S/Cu(111) with 1.5 S atoms nm⁻² adsorbed on the originally clean surface, 0.66 nm² slab cell by r2SCAN+rVV10 (remark: from a provisional projection) -> mean ICOHP per S–Cu bond for S adsorbed in an fcc hollow and coordinated to 3 Cu -2.35 eV, ICOBI_avg(S–Cu) for fcc-hollow S adatoms each bound to 3 Cu 0.35